| compound | symmetry | case | method | remark | r2SCAN dissociative adsorption energy of H2S (adjacent fragments) [eV] |
|---|---|---|---|---|---|
| orthorhombic NiSi2Y | Cmcm, #63 | (131)-oriented surface | DFT (r2SCAN) | on (131), S next to Y, H to Ni, Si and Y | -1.50 |